Calculated properties

At the r²SCAN level, Y5In3 [P63/mcm] shows a net magnetization of 0.00 μB per atom.

At the r2SCAN+rVV10 level, Sn2GeBr6 [R-3m] shows a ΔHf of -0.69 eV per atom.

At the r²SCAN level, CsGeH3 [R3m] shows a mass density of 3.45 g/cm^3, a formation energy with respect to competing phases of 15 meV atom⁻¹ and a cohesive energy of 2.51 eV per atom.

According to r2SCAN+rVV10, Na4Ti2Se3S3 [P1] has a mass density of 3.32 g/cm^3 and a cohesive energy of 4.06 eV per atom.

At the r2SCAN, of the electrons alone level, NbS2ICl [C2/m] shows a double refraction of 0.451 and a refractive index n of 2.461.

At the r2SCAN+rVV10 level, CsRbBr5Cl [Pmc21] (no spin) shows a ΔHf of -1.15 eV per atom.

According to r²SCAN, Zr2AuH2 [I4/mmm] has a ΔHf of -0.57 eV per atom.

According to r2SCAN+rVV10, CsK3Se2 [Pn-3m] (remark: without LO-TO splitting) has a highest-frequency Γ mode without LO–TO splitting of 134 1/cm.

At the r²SCAN level, Li6NiSi2 [P3m1] shows a ΔHf of -0.23 eV per atom.

At the phonons alone in PBEsol, at 300 K, with spin-orbit coupling level, LiIr [P-6m2] shows a resistivity due to phonon scattering at room temperature, calculated with spin-orbit interaction of 15.33 μΩ cm and an electron mean free path λ at room temperature (with SOC) of 7.2 nm.

At the PBEsol level, CsNi3HgS2 [R-3m] shows a resistivity ρ at 300 K of 10.7 μΩ cm.

At the r²SCAN level, CuHS [P2/c] shows an ε∞ of 5.54.

According to HSE06, TlAcTe2 [P63/mmc] has a theoretical electronic band gap of 1.95 eV.

According to r2SCAN+D4, CuNbBr3Cl3 [R3] has a theoretical minimum direct band gap of 0.93 eV.

According to r²SCAN, TiRhPt2 [P4/mmm] has a width of the photon-energy interval showing hyperbolic behaviour of 0.00 eV, a C*ab of 6, a L* of 84, an a* of 2, a b* value of -5 and a smallest eigenvalue of the plasma frequency tensor of 4.47 eV.

At the r²SCAN level, AgAlGe [Ima2] shows a net magnetization of 0.00 μB per atom.